PBEsol run on Al2Ti, (001)-cut slab, thickness ≈ 12 Å, Ge substituted for the outermost Al finished: mean distance to the nearest neighbour = 2.721 Å, height between the outermost atoms = 10.26 Å, distance from a replaced site to the nearest atom of the rest of the film = 2.794 Å
PBEsol run on (010)-oriented ordered Ge0.5Sn0.5O2 surface (Cmmm), 6.6 Å slab finished: mean distance to the nearest neighbour = 1.924 Å, distance between the film's outermost nuclei = 6.035 Å, shortest distance between two atoms = 1.838 Å
r²SCAN run on (11-20)-oriented MgPbSe2 surface (R-3m), 8.1 Å slab finished: mean distance to the nearest neighbour = 2.637 Å, distance between the film's outermost nuclei = 6.838 Å, shortest distance between two atoms = 2.551 Å
PBEsol run on InPb4Te5 (I4/mmm), (100) surface, 4.5 Å film finished: mean distance to the nearest neighbour = 2.995 Å, distance between the film's outermost nuclei = 4.067 Å, shortest distance between two atoms = 2.917 Å
PBE run on (001)-oriented rock salt hafnium nitride surface (Fm-3m), 6.8 Å slab finished: mean distance to the nearest neighbour = 2.208 Å, distance between the film's outermost nuclei = 4.716 Å, shortest distance between two atoms = 2.141 Å
PBE+D3(BJ) run on AsGaP2 (Cm), 2D sheet, thickness 1 layer finished: mean distance to the nearest neighbour = 2.332 Å, height between the outermost atoms = 5.208 Å, lattice constant a = 3.662 Å, lattice constant b = 20.97 Å
PBEsol run on AgAu, (11-20)-cut slab, thickness ≈ 7 Å, Cu substituted for the outermost Ag finished: mean distance to the nearest neighbour = 2.625 Å, height between the outermost atoms = 5.449 Å, distance from a replaced site to the nearest atom of the rest of the film = 2.552 Å
r²SCAN run on (010)-oriented AsBCa surface (C2/m), 3.6 Å slab finished: mean distance to the nearest neighbour = 2.193 Å, distance between the film's outermost nuclei = 2.351 Å, shortest distance between two atoms = 1.584 Å
PBEsol run on (10-10)-oriented 2H-aluminum phosphide surface, 16.7 Å slab finished: mean distance to the nearest neighbour = 2.340 Å, distance between the film's outermost nuclei = 14.91 Å, shortest distance between two atoms = 2.255 Å
r²SCAN run on (10-10)-oriented hexagonal cadmium telluride surface, 15.9 Å slab finished: mean distance to the nearest neighbour = 2.803 Å, distance between the film's outermost nuclei = 13.90 Å, shortest distance between two atoms = 2.719 Å
PBEsol run on (100)-oriented rutile chromium dioxide surface, 8.8 Å slab finished: mean distance to the nearest neighbour = 1.824 Å, distance between the film's outermost nuclei = 8.413 Å, shortest distance between two atoms = 1.762 Å
PBEsol run on Co2FeNi2, (100)-cut slab, ca. 11 Å thick, in the ordered crystal's own setting, outermost Co sites occupied by Mn finished: mean distance to the nearest neighbour = 2.429 Å, height between the outermost atoms = 9.997 Å, distance from a replaced site to the nearest atom of the rest of the film = 2.440 Å
PBEsol run on Cl2Hf4P2SSe3, 2D sheet finished: mean distance to the nearest neighbour = 2.553 Å, height between the outermost atoms = 3.131 Å, lattice constant a = 7.310 Å, lattice constant b = 12.74 Å, mean distance from S to its 3 nearest neighbours = 2.546 Å, mean distance from Se to its 3 nearest neighbours = 2.644 Å
PBE run on (110)-oriented Si4TaTi surface (C2/m), 10.3 Å slab finished: mean distance to the nearest neighbour = 2.487 Å, distance between the film's outermost nuclei = 9.152 Å, shortest distance between two atoms = 2.383 Å
PBE+D3(BJ) run on tin monoxide (Pmn21), 2D sheet, 2-layer finished: mean distance to the nearest neighbour = 2.156 Å, mean spacing of the layers = 5.778 Å
PBEsol run on (001)-oriented Ni3Sn4 surface (C2/m), 15.0 Å slab finished: mean distance to the nearest neighbour = 2.548 Å, distance between the film's outermost nuclei = 13.12 Å, shortest distance between two atoms = 2.461 Å
PBEsol run on RhPt (P4/mmm), (110) surface, 5.8 Å film finished: mean distance to the nearest neighbour = 2.669 Å, distance between the film's outermost nuclei = 3.712 Å, shortest distance between two atoms = 2.667 Å
PBEsol run on VMoN2 (P-6m2), (11-20) surface, 7.1 Å film finished: mean distance to the nearest neighbour = 1.992 Å, distance between the film's outermost nuclei = 5.677 Å, shortest distance between two atoms = 1.887 Å
PBEsol run on (11-20)-oriented ordered NiAs0.5Sb0.5 surface (P-6m2), 7.5 Å slab finished: mean distance to the nearest neighbour = 2.389 Å, distance between the film's outermost nuclei = 6.006 Å, shortest distance between two atoms = 2.315 Å
PBE run on Al2AsSb (R3m), (11-20) surface, 8.5 Å film finished: mean distance to the nearest neighbour = 2.521 Å, distance between the film's outermost nuclei = 7.283 Å, shortest distance between two atoms = 2.458 Å
PBEsol run on (100)-oriented AgIn4Ni surface (I422), 10.0 Å slab finished: mean distance to the nearest neighbour = 2.655 Å, distance between the film's outermost nuclei = 8.588 Å, shortest distance between two atoms = 2.594 Å
PBE run on (010)-oriented ordered GaP0.25As0.75 surface (Cm), 6.0 Å slab finished: mean distance to the nearest neighbour = 2.426 Å, distance between the film's outermost nuclei = 4.561 Å, shortest distance between two atoms = 2.352 Å
PBE+D3(BJ) run on ordered Mg0.5Zn0.5I2 (P2/m), 2D sheet, thickness 1 layer finished: mean distance to the nearest neighbour = 2.870 Å, height between the outermost atoms = 3.353 Å, lattice constant a = 4.076 Å, lattice constant b = 7.078 Å
PBEsol run on (11-20)-oriented CuNi surface (P-6m2), 6.2 Å slab finished: mean distance to the nearest neighbour = 2.384 Å, distance between the film's outermost nuclei = 4.899 Å, shortest distance between two atoms = 2.323 Å